Simulation summary

1. α-Al2O3 (space group R-3c), osmium-on-aluminum substitution, charge +2, spin 3/2, about C3 symmetry, nucleus: Al with 6 O at 1.84 to 1.96 Å, 3.33 Å from the atom with the most spin, mean of 3 alike: HSE06 (remark: the isotropic part lacks core polarization) ²⁷Al Fermi contact coupling A_iso 3.40 MHz, ²⁷Al dipolar hyperfine coupling b (A∥ = a_iso + 2b) 0.85 MHz
2. 2H-AlN, cobalt-on-aluminum substitution, charge -1, spin 3/2, about C3v symmetry, nucleus: Al with 4 N at 1.84 to 1.91 Å, 3.06 Å from the atom with the most spin, mean of 3 alike: HSE06 (remark: the isotropic part lacks core polarization) ²⁷Al Fermi contact coupling A_iso 1.38 MHz, ²⁷Al dipolar hyperfine coupling b (A∥ = a_iso + 2b) 0.66 MHz